We ran DFT (LDA) on Nb₂O₅ (Pmm2) and found that its m_h* (harmonic average over directions) is 1.902 m0.